Relaxed structures from a DFT study of S on O's site near the interface of amorphous HfO2 on monolayer MoS2

They can include metastable forms and reference structures, such as a clean host or a free molecule. Learned potentials proposed many of the starting structures, and made any amorphous part.

A periodic cell (H8Hf46Mo16O95S33), relaxed in HSE06+D3(BJ):
198
Lattice="12.6898 0 0 0 10.9897 0 0 0 19.6023" pbc="T T T"
S 4.195 1.257 1.602
S 7.386 1.269 1.606
S 2.605 4.005 1.6
S 5.792 4.007 1.573
S 8.987 4.015 1.609
S 12.149 4.004 1.605
S 1.039 6.768 1.575
S 4.195 6.773 1.576
S 7.394 6.783 1.588
S 10.565 6.771 1.591
S 2.616 9.532 1.586
S 5.788 9.527 1.602
S 8.959 9.55 1.646
S 12.136 9.541 1.608
S 0.983 1.243 1.668
S 10.564 1.274 1.665
Mo 5.788 0.359 3.144
Mo 4.206 3.098 3.12
Mo 7.377 3.11 3.125
Mo 2.626 5.848 3.116
Mo 5.795 5.851 3.1
Mo 8.969 5.86 3.124
Mo 12.153 5.853 3.123
Mo 1.04 8.594 3.12
Mo 4.205 8.601 3.121
Mo 7.363 8.598 3.134
Mo 10.564 8.594 3.136
Mo 12.135 0.342 3.212
Mo 2.609 0.356 3.154
Mo 8.952 0.374 3.178
Mo 1.035 3.093 3.161
Mo 10.565 3.125 3.167
S 5.788 4.032 4.644
S 4.217 6.761 4.64
S 7.369 6.764 4.648
S 1.04 1.264 4.718
S 4.205 1.277 4.676
S 7.351 1.295 4.691
S 10.536 1.298 4.713
S 2.644 4.027 4.666
S 8.951 4.044 4.673
S 12.156 4.054 4.683
S 1.058 6.761 4.655
S 10.555 6.759 4.66
S 2.622 9.497 4.667
S 5.78 9.509 4.677
S 8.955 9.485 4.656
S 12.155 9.466 4.674
H 9.006 10.187 6.685
H 11.286 7.477 6.973
H 9.042 3.438 7.109
O 2.535 2.118 7.208
O 11.951 10.759 7.248
O 12.095 2.639 7.339
O 12.167 7.583 7.343
O 9.206 10.84 7.361
Hf 10.755 1.267 7.533
H 6.344 5.465 7.478
O 1.654 4.837 7.613
O 6.779 6.328 7.573
O 3.689 6.677 7.676
O 5.394 3.95 7.823
O 4.353 9.898 7.794
O 9.006 2.869 7.892
O 1.948 9.877 7.929
Hf 3.144 0.612 8.31
O 5.221 1.171 8.271
Hf 1.081 2.931 8.318
Hf 3.652 4.777 8.299
O 11.071 5.099 8.291
Hf 0.009 9.368 8.357
Hf 0.165 5.904 8.548
O 7.613 9.072 8.456
Hf 3.291 8.326 8.58
Hf 6.657 2.655 8.673
Hf 6.019 10.295 8.84
O 1.333 7.619 9.015
Hf 7.28 7.149 9.231
O 7.546 0.737 9.262
O 1.128 1.194 9.284
O 10.501 0.783 9.437
O 9.17 6.502 9.394
O 10.759 8.91 9.38
Hf 9.153 10.13 9.396
O 5.366 8.183 9.518
O 3.007 3.255 9.588
O 7.59 4.397 9.573
Hf 9.7 4.485 9.559
O 0.569 4.315 9.843
O 3.806 5.545 10.187
O 3.237 0.228 10.321
O 0.475 9.806 10.301
O 6.024 2.601 10.544
O 12.313 6.614 10.451
O 11.145 3.25 10.578
O 3.12 8.35 10.685
O 8.509 8.593 10.825
O 5.842 10.627 10.783
Hf 10.298 7.419 10.892
O 6.562 6.264 11.015
O 8.592 2.667 11.09
Hf 0.952 8.069 11.132
Hf 1.247 0.583 11.162
Hf 4.695 7.055 11.199
Hf 10.351 1.626 11.315
O 10.351 5.419 11.319
O 8.926 10.981 11.317
Hf 7.155 1.118 11.446
Hf 3.099 3.991 11.486
Hf 6.949 4.222 11.567
Hf 12.284 4.719 11.615
Hf 4.11 10.25 11.87
O 1.604 5.335 11.976
O 1.909 2.316 12.094
O 11.719 8.341 12.08
O 12.111 0.82 12.156
O 5.013 4.208 12.319
O 2.111 10.21 12.411
O 5.296 8.634 12.455
Hf 8.317 9.35 12.739
O 9.366 7.443 12.946
O 8.354 4.704 13.025
O 3.844 6.546 12.984
O 1.597 7.865 12.981
O 4.606 0.694 13.063
O 6.936 2.489 13.113
O 7.199 10.932 13.185
O 9.925 1.768 13.325
O 12.42 3.625 13.367
O 10.017 9.87 13.501
O 12.265 6.173 13.613
O 2.923 4.025 13.719
Hf 1.929 6.076 13.929
O 6.196 5.961 14.019
Hf 11.119 8.032 13.992
Hf 11.304 0.393 14.076
Hf 1.414 2.614 14.125
Hf 5.096 7.671 14.245
Hf 8.635 3.064 14.282
Hf 1.678 9.451 14.326
Hf 8.202 6.328 14.377
O 7.292 8.327 14.354
Hf 5.967 0.975 14.464
Hf 4.8 4.478 14.461
O 12.346 9.643 14.46
O 1.767 0.537 14.565
O 3.637 9.047 14.729
Hf 11.76 4.884 15.137
O 10.204 6.309 15.121
O 12.514 1.726 15.316
O 4.918 2.577 15.298
O 1.083 4.628 15.338
O 3.628 6.016 15.319
O 1.286 7.512 15.319
O 10.355 3.411 15.467
O 8.059 4.613 15.509
O 7.645 1.816 15.573
O 5.847 10.312 15.585
O 10.282 0.495 15.762
O 10.156 8.748 15.875
O 2.272 2.57 16.047
O 5.356 7.792 16.285
O 5.607 4.908 16.392
O 8.043 7.03 16.491
Hf 7.155 8.941 16.486
O 1.702 9.675 16.533
Hf 1.366 0.689 16.639
O 12.113 6.228 16.743
Hf 4.027 9.482 16.712
O 3.524 0.408 16.88
Hf 11.121 2.106 16.901
Hf 10.363 7.147 17.125
Hf 4.209 2.271 17.241
Hf 1.01 7.706 17.225
O 8.22 10.461 17.174
Hf 1.521 4.056 17.337
Hf 7.385 5.143 17.329
Hf 4.096 6.125 17.332
Hf 10.422 10.205 17.342
O 12.266 3.615 17.445
O 12.192 0.388 17.513
Hf 7.768 1.513 17.54
O 3.617 4.169 17.747
O 3.162 7.988 17.74
O 1.906 5.952 17.822
O 11.889 8.543 17.779
O 5.84 1.465 18.02
O 5.744 9.451 18.05
O 7.861 3.413 18.075
O 9.765 1.271 18.15
O 9.365 5.657 18.211
O 9.387 8.565 18.389
H 5.896 10.326 18.429
O 5.87 6.151 18.533
H 9.751 4.923 18.692
S 2.053 1.979 18.773
H 6.041 6.815 19.203
H 9.396 8.474 19.342

A periodic cell (H8Hf46Mo16O96S32), relaxed in r2SCAN+rVV10:
198
Lattice="12.6898 0 0 0 10.9897 0 0 0 19.6023" pbc="T T T"
S 7.468 1.298 1.307
S 4.284 1.329 1.44
S 2.669 4.054 1.449
S 5.912 4.052 1.446
S 4.264 6.797 1.359
S 7.489 6.844 1.42
S 2.665 9.586 1.428
S 1.074 1.328 1.496
S 9.043 4.051 1.522
S 1.078 6.824 1.464
S 10.646 6.82 1.466
S 5.864 9.6 1.456
S 9.059 9.614 1.505
S 12.211 9.593 1.474
S 10.601 1.329 1.577
S 12.2 4.084 1.554
Mo 2.689 0.405 3.009
Mo 5.946 0.481 3.004
Mo 7.452 2.986 3.022
Mo 4.284 3.162 2.988
Mo 2.707 5.901 2.978
Mo 5.878 5.951 2.95
Mo 9.035 5.955 3.025
Mo 4.25 8.631 2.956
Mo 10.665 8.639 3.033
Mo 1.115 8.657 3.014
Mo 7.443 8.654 2.995
Mo 12.224 0.389 3.076
Mo 8.91 0.487 3.065
Mo 1.11 3.159 3.06
Mo 10.627 3.17 3.105
Mo 12.212 5.917 3.065
S 4.294 1.335 4.55
S 5.889 4.093 4.516
S 4.298 6.818 4.511
S 7.423 6.845 4.544
S 5.839 9.58 4.529
S 9.014 9.566 4.547
S 1.127 1.312 4.597
S 2.742 4.091 4.569
S 8.976 4.09 4.595
S 12.23 4.099 4.635
S 1.156 6.823 4.572
S 10.615 6.833 4.614
S 12.24 9.54 4.592
S 2.719 9.558 4.552
S 10.594 1.317 4.667
S 7.395 1.323 4.75
H 8.933 10.215 6.67
H 11.544 7.543 6.801
H 9.059 3.391 6.951
O 2.505 1.964 7.184
O 12.115 2.624 7.414
H 6.405 5.414 7.416
O 12.309 7.626 7.392
O 9.207 10.808 7.386
O 12 10.764 7.4
Hf 10.744 1.264 7.472
O 3.714 6.741 7.525
O 1.697 4.796 7.615
O 6.834 6.251 7.66
O 9.084 2.928 7.812
O 5.444 3.972 7.839
O 4.363 9.803 7.85
O 1.984 9.787 8.048
Hf 3.704 4.878 8.193
O 11.217 5.103 8.167
Hf 3.134 0.509 8.338
O 5.188 1.143 8.318
Hf 1.147 2.874 8.272
Hf 0.256 5.929 8.497
O 7.609 9.098 8.452
Hf 0.054 9.375 8.487
Hf 6.632 2.63 8.682
Hf 3.368 8.214 8.719
Hf 6.018 10.284 8.812
O 1.426 7.538 9.137
Hf 7.274 7.215 9.238
O 7.506 0.777 9.35
O 9.195 6.525 9.321
O 10.374 0.859 9.421
O 1.194 1.186 9.353
Hf 9.779 4.561 9.376
Hf 9.143 10.158 9.422
O 3.112 3.289 9.485
O 10.772 8.964 9.475
O 5.346 8.048 9.601
O 7.791 4.132 9.698
O 0.744 4.234 9.998
O 3.597 5.786 10.026
O 3.251 0.108 10.369
O 12.241 6.554 10.359
O 10.999 3.264 10.548
O 0.615 9.705 10.471
O 5.988 2.635 10.583
O 5.858 10.407 10.768
Hf 10.24 7.446 10.899
O 3.177 8.321 10.936
O 8.476 8.6 10.871
O 6.662 6.24 10.968
Hf 1.278 0.573 11.226
Hf 2.799 4.121 11.247
Hf 0.977 7.87 11.208
Hf 10.244 1.6 11.35
O 10.305 5.43 11.289
Hf 4.746 6.88 11.393
O 8.831 10.98 11.361
Hf 6.895 1.035 11.482
Hf 6.981 4.259 11.589
Hf 12.197 4.725 11.559
O 8.38 2.528 11.787
O 4.83 4.663 11.939
O 1.506 5.673 11.928
Hf 4.119 10.136 11.915
O 12.038 0.738 11.974
O 1.857 2.391 12.102
O 11.729 8.199 12.095
O 5.347 8.561 12.593
O 2.277 10.529 12.731
O 4.9 0.817 12.755
Hf 8.293 9.411 12.83
O 9.292 7.439 12.989
O 8.44 4.768 13.057
O 1.562 8.058 13.118
O 7.22 0.085 13.327
O 6.435 3.084 13.312
O 12.428 3.633 13.327
O 3.796 6.618 13.315
O 10.141 1.741 13.388
O 10.07 9.829 13.479
O 2.901 4.164 13.577
O 12.345 6.181 13.717
O 6.237 6.095 13.826
Hf 1.846 6.164 13.947
Hf 11.457 0.269 13.97
Hf 11.075 7.891 14
Hf 8.656 2.988 14.093
Hf 4.85 4.588 14.058
Hf 1.46 2.731 14.205
Hf 5.874 1.347 14.448
Hf 8.193 6.279 14.446
Hf 1.636 9.591 14.444
Hf 5.181 7.795 14.506
O 7.324 8.335 14.522
O 0.756 0.701 14.555
O 12.309 9.405 14.623
O 3.726 9.318 14.834
Hf 11.752 4.671 15.062
O 10.232 6.121 15.101
O 4.934 3.024 15.311
O 7.663 1.76 15.369
O 10.206 3.432 15.4
O 1.263 4.672 15.35
O 7.676 4.451 15.465
O 1.528 7.527 15.501
O 10.664 0.64 15.717
O 2.641 2.037 15.688
O 4.351 6.063 15.669
O 10.077 8.472 15.81
O 5.273 0.454 16.119
O 0.006 2.755 16.082
O 8.392 10.414 16.21
O 8.1 6.724 16.538
O 5.571 8.466 16.462
O 1.822 9.913 16.556
Hf 7.579 8.733 16.676
O 12.074 5.736 16.824
Hf 3.99 9.87 16.825
Hf 1.296 1.016 16.988
Hf 4.234 2.349 17.111
Hf 10.379 6.888 17.102
Hf 10.59 10.103 17.103
Hf 10.785 2.171 17.178
Hf 7.724 1.045 17.33
Hf 1.044 4.24 17.437
Hf 7.609 4.413 17.386
Hf 1.207 7.921 17.352
O 3.456 4.183 17.525
O 12.217 0.288 17.572
O 8.817 2.836 17.603
Hf 3.958 6.12 17.593
O 11.908 8.336 17.637
O 6.238 2.676 17.678
O 3.33 0.575 17.776
O 3.296 8.151 17.791
O 1.857 6.095 17.964
O 9.603 0.571 18.104
O 6.761 10.243 18.129
O 1.58 2.524 18.213
O 11.747 3.871 18.244
O 9.377 5.363 18.183
O 5.903 5.543 18.231
O 9.241 8.558 18.151
H 10.011 4.761 18.62
O 11.588 2.589 18.956
H 5.826 5.185 19.145
H 9.121 8.723 19.109
H 6.551 10.086 19.068

A periodic cell (H16Hf92Mo32O191S65, charge +6), relaxed in HSE06+D3(BJ):
396
Lattice="12.6898 10.9897 0 -12.6898 10.9897 0 0 0 19.6023" pbc="T T T"
S 4.539 6.696 1.539
S 7.726 6.705 1.514
S -0.185 9.455 1.537
S 2.974 9.465 1.548
S -3.362 14.94 1.528
S -0.174 14.954 1.541
S -1.761 17.707 1.534
S -3.345 3.95 1.6
S 2.962 3.928 1.619
S -4.959 6.709 1.575
S -1.766 6.688 1.573
S 1.387 6.694 1.575
S -9.699 9.469 1.625
S -6.556 9.457 1.618
S -3.372 9.454 1.574
S 6.137 9.458 1.577
S 9.33 9.472 1.588
S -8.151 12.181 1.624
S -4.98 12.184 1.551
S -1.776 12.205 1.558
S 1.392 12.199 1.551
S 4.549 12.206 1.562
S 7.723 12.2 1.571
S -6.567 14.927 1.552
S 2.978 14.947 1.582
S 6.15 14.949 1.569
S 1.408 17.711 1.576
S 4.547 17.715 1.606
S -0.166 20.457 1.586
S -0.155 3.972 1.681
S -11.252 12.162 1.692
S 10.89 12.191 1.667
Mo -3.373 16.782 3.048
Mo -6.539 5.789 3.113
Mo -3.373 5.796 3.111
Mo -0.182 5.81 3.148
Mo 2.981 5.789 3.113
Mo 6.151 5.79 3.062
Mo -4.958 8.532 3.115
Mo -1.765 8.537 3.081
Mo 1.398 8.54 3.085
Mo 4.551 8.531 3.086
Mo 7.726 8.519 3.079
Mo -6.54 11.289 3.139
Mo -3.378 11.296 3.084
Mo -0.193 11.28 3.086
Mo 2.968 11.286 3.099
Mo 6.129 11.29 3.103
Mo 9.282 11.281 3.14
Mo -8.123 14.026 3.138
Mo -4.951 14.031 3.065
Mo -1.773 14.047 3.075
Mo 1.389 14.026 3.1
Mo 4.56 14.029 3.107
Mo 7.73 14.032 3.107
Mo -0.187 16.78 3.083
Mo 2.975 16.773 3.121
Mo -1.765 19.519 3.091
Mo 1.4 19.519 3.134
Mo -0.195 0.272 3.167
Mo 1.405 3.03 3.199
Mo -1.776 3.058 3.166
Mo -8.127 8.533 3.157
Mo -9.696 11.264 3.208
S -4.954 6.707 4.649
S -1.799 6.727 4.64
S 4.588 6.705 4.616
S -3.353 9.449 4.602
S 2.976 9.448 4.63
S 6.139 9.438 4.628
S 9.308 9.404 4.616
S -0.179 9.451 4.609
S -4.943 12.228 4.634
S -1.797 12.217 4.612
S 1.371 12.187 4.625
S 4.545 12.198 4.645
S 6.148 14.945 4.641
S -6.506 14.964 4.616
S -3.368 14.964 4.597
S -0.196 14.959 4.618
S -4.951 17.681 4.598
S -1.799 17.675 4.599
S -3.39 3.976 4.663
S -0.19 3.992 4.702
S 3.014 3.984 4.694
S 1.417 6.734 4.657
S -9.713 9.41 4.712
S -6.523 9.451 4.682
S -11.32 12.164 4.715
S -8.097 12.212 4.705
S 7.69 12.209 4.657
S 10.866 12.196 4.681
S 2.977 14.937 4.651
S 1.384 17.674 4.654
S 4.57 17.671 4.664
S -0.195 20.403 4.659
H -3.694 10.123 6.686
H 9.005 10.138 6.685
H -1.384 7.504 6.886
H -1.397 18.472 6.905
H -3.709 3.43 7.121
H -3.69 14.396 7.068
O -10.31 13.02 7.151
O 2.421 13.025 7.216
O -0.704 2.625 7.326
H 6.268 5.477 7.341
O -0.82 10.699 7.273
O 11.857 10.714 7.314
O -0.665 13.587 7.345
O -0.561 7.579 7.378
O -3.58 10.805 7.354
O 9.104 10.822 7.354
H 6.234 16.47 7.423
O -0.557 18.562 7.363
O 6.65 6.358 7.473
O 3.535 6.721 7.481
Hf -2.004 12.212 7.504
Hf 10.667 12.224 7.532
O 1.502 4.823 7.588
O -6.058 6.353 7.565
O 1.571 15.789 7.595
O 3.577 17.71 7.619
O -7.401 14.953 7.713
O 4.247 9.823 7.837
O -8.449 9.874 7.826
O 5.275 14.948 7.775
O -3.755 13.843 7.861
O 8.912 13.864 7.912
O -10.842 9.84 7.994
O 1.858 9.803 7.986
Hf 3.55 4.845 8.106
Hf 0.992 2.9 8.244
O 5.118 12.119 8.222
O -7.587 12.15 8.245
Hf 3.031 11.522 8.308
Hf -9.658 11.566 8.304
Hf 1.011 13.881 8.31
Hf 3.556 15.826 8.256
O -1.66 16.025 8.288
O -1.666 5.034 8.381
Hf -0.073 9.361 8.437
Hf -0.082 20.323 8.428
Hf 0.065 5.923 8.536
O 7.515 9.047 8.466
O -5.197 9.058 8.497
Hf 0.093 16.87 8.519
Hf 3.208 8.236 8.632
Hf -9.493 8.301 8.645
Hf -6.168 13.647 8.573
Hf 6.51 13.632 8.603
Hf -6.784 10.291 8.843
Hf 5.928 10.277 8.799
O 1.245 7.569 9.104
O 1.26 18.547 9.084
Hf -5.561 7.142 9.231
Hf 7.168 7.114 9.155
O -5.256 11.731 9.249
O 1.004 1.203 9.284
O 7.44 11.726 9.261
O 1.014 12.171 9.325
O -3.61 17.472 9.342
O 2.961 3.27 9.408
O -3.656 6.49 9.41
O -2.056 8.906 9.424
Hf -3.655 10.13 9.406
Hf 9.051 10.126 9.403
O -2.294 11.755 9.424
O -2.029 19.902 9.409
O 5.228 8.059 9.538
O 10.378 11.792 9.454
O -5.21 15.42 9.457
Hf -3.087 15.444 9.504
O 7.451 15.372 9.549
Hf -3.135 4.481 9.578
O -7.458 8.181 9.585
O 2.963 14.291 9.566
O 0.61 15.308 9.922
O 0.692 4.308 10.015
O 3.515 5.709 9.983
O 3.611 16.671 10.15
O -9.611 11.201 10.33
O 3.107 11.195 10.319
O -0.587 6.601 10.41
O 0.412 9.764 10.399
O -0.565 17.562 10.389
O 0.426 20.708 10.408
O -6.758 13.632 10.454
O 5.889 13.574 10.483
O -1.599 14.233 10.532
O -1.633 3.279 10.604
O 5.727 10.565 10.741
O 3.025 8.323 10.812
O -9.689 8.396 10.803
O 8.42 8.606 10.844
O -6.988 10.668 10.781
Hf -2.563 7.449 10.913
O -4.308 8.626 10.901
Hf -2.541 18.385 10.866
O -6.277 6.268 11.022
O 6.534 6.296 10.987
O -4.166 13.723 11.035
Hf 2.597 4.144 11.141
Hf -11.58 11.542 11.141
Hf 4.618 6.917 11.245
Hf 0.828 7.967 11.188
Hf 1.143 11.584 11.212
O 8.477 13.688 11.176
Hf 0.839 18.893 11.177
Hf -8.128 7.069 11.292
O -3.894 11.008 11.336
O 8.798 10.99 11.331
Hf -2.424 12.614 11.277
Hf 10.215 12.627 11.319
O -2.492 16.371 11.325
O -2.519 5.426 11.378
Hf -5.654 12.141 11.373
Hf 6.99 12.077 11.39
Hf 2.821 15.102 11.383
Hf -5.818 15.248 11.42
Hf 6.746 15.209 11.489
Hf -0.606 4.802 11.609
Hf -0.549 15.717 11.563
Hf 3.972 10.141 11.789
O 1.371 5.716 11.927
Hf -8.708 10.31 11.888
O 1.648 2.403 12.016
O 4.819 4.567 11.972
O 1.418 16.607 11.956
O -0.734 0.757 12.123
O -1.114 8.314 12.102
O 1.743 13.397 12.121
O -1.116 19.234 12.096
O -0.692 11.853 12.217
O 4.788 15.324 12.242
O 5.206 8.57 12.493
O 2.061 10.36 12.548
O -7.532 8.692 12.551
O -10.636 10.505 12.647
Hf 8.21 9.366 12.745
Hf -4.501 9.429 12.819
O -4.588 4.755 12.976
O -3.486 7.498 13.039
O 4.474 11.577 13.006
O -8.279 11.866 12.982
O 6.704 13.466 13.024
O -5.961 13.607 12.958
O -4.536 15.768 13.027
O -3.517 18.438 12.997
O 3.693 6.619 13.117
O 1.421 8.055 13.097
O 3.696 17.608 13.13
O 1.491 19.027 13.051
O 7.052 10.918 13.169
O -5.715 10.985 13.192
O -2.948 12.716 13.256
O -0.458 3.585 13.356
O 2.692 4.16 13.43
O 9.835 12.683 13.383
O -0.386 14.708 13.369
O 9.919 9.9 13.513
O -0.561 6.184 13.618
O -2.801 9.926 13.597
O 2.696 15.181 13.704
O -0.482 17.27 13.734
Hf 1.748 6.261 13.917
Hf 1.263 2.791 14.005
Hf 4.559 4.643 13.986
Hf -1.683 8.074 14.025
Hf 11.274 11.286 13.992
Hf 1.733 17.179 13.991
Hf -1.716 18.937 13.998
O 6.006 6.042 14.121
O -6.683 6.098 14.145
Hf -1.541 11.486 14.139
Hf 8.408 14.008 14.094
Hf 1.276 13.716 14.157
Hf -4.159 14.073 14.178
Hf -6.899 12.227 14.318
Hf -4.651 6.324 14.371
Hf -7.78 7.818 14.358
Hf 4.966 7.802 14.354
Hf 1.56 9.623 14.418
Hf 5.772 11.941 14.386
Hf 4.599 15.587 14.36
Hf -4.665 17.314 14.398
Hf 1.529 20.544 14.385
O 7.147 8.347 14.495
O -0.469 9.743 14.497
O -0.499 20.494 14.52
O -5.519 8.432 14.553
O 0.734 0.824 14.659
O 1.641 11.667 14.714
O -9.142 9.365 14.88
O 3.474 9.065 14.954
Hf -1.099 4.79 15.055
O 4.686 13.598 15.062
O -7.78 14.01 15.13
Hf -1.132 15.843 15.148
O 1.032 4.726 15.164
O -2.596 6.238 15.155
O -2.696 17.225 15.155
O -2.606 3.439 15.338
O -2.513 14.379 15.28
O -4.956 4.512 15.383
O 3.599 5.972 15.409
O -5.156 12.807 15.395
O -0.329 12.881 15.405
O 0.912 15.689 15.385
O 1.405 18.674 15.406
O 1.028 7.574 15.464
O 7.487 12.77 15.453
O -4.994 15.532 15.507
O 3.517 17.066 15.462
O 5.594 10.401 15.706
O 9.828 8.731 15.81
O -2.593 11.669 15.831
O 2.284 2.528 15.918
O -2.583 8.592 15.916
O -7.695 11.45 15.988
O 10.878 11.651 15.982
O 2.153 13.718 16.171
O -0.213 2.86 16.295
O -7.452 8.137 16.334
O 5.293 7.75 16.444
O -4.846 6.75 16.489
O -11.19 9.985 16.543
O 5.269 15.579 16.517
O -0.683 17.657 16.519
Hf 7.131 8.797 16.59
O -4.752 17.827 16.597
Hf -5.528 8.676 16.722
O 1.686 9.823 16.687
O 8.142 10.514 16.668
Hf -11.525 11.994 16.731
O -4.671 10.429 16.837
Hf 1.198 11.868 16.758
Hf -8.852 9.786 16.892
Hf 3.965 9.78 16.881
Hf -2.193 2.437 17.022
O -0.874 5.474 16.953
Hf -8.393 13.248 16.96
Hf 4.166 13.67 17.038
Hf 1.397 4.222 17.08
Hf -1.664 13.171 17.07
Hf -2.477 18.224 17.093
Hf -5.423 4.884 17.244
Hf -2.378 6.916 17.16
Hf 10.134 10.219 17.247
O -0.986 15.168 17.152
Hf 0.842 18.873 17.237
Hf 3.939 6.273 17.336
Hf 1.055 7.953 17.349
Hf -2.421 10.186 17.279
O 3.345 11.704 17.296
Hf -4.861 12.416 17.33
Hf 1.109 15.107 17.346
O -0.651 11.107 17.353
Hf 7.558 12.354 17.401
Hf -4.913 15.857 17.394
O 3.464 4.142 17.523
Hf 3.776 17.116 17.454
O -9.641 11.7 17.602
O -3.868 14.166 17.599
O 8.457 14.167 17.576
O 1.838 6.074 17.715
O 2.995 19.106 17.733
O 1.611 17.071 17.84
O -1.131 19.788 17.811
O -0.885 8.147 17.854
O 3.177 8.124 17.87
O 5.82 13.065 17.936
O -6.608 13.306 17.867
O 0.38 13.308 18.023
O 3.186 15.183 17.995
O 5.817 5.374 18.074
O -7.031 9.631 18.078
O 5.804 9.699 18.08
O 9.528 11.953 18.144
O -3.678 8.468 18.186
O 8.851 8.632 18.209
O -0.305 0.907 18.275
O -3.606 5.614 18.306
O -3.024 11.892 18.267
O -3.162 16.618 18.26
O -6.941 6.081 18.392
H -2.484 15.929 18.352
O 1.145 2.743 18.559
H -7.165 15.646 18.657
O -1.269 3.083 18.757
H -3.222 4.987 18.929
H -6.844 10.111 18.889
H 5.818 9.487 19.023
H -3.793 8.419 19.142
S -0.148 2.161 19.199
H -6.774 6.494 19.244
H 8.781 8.637 19.172
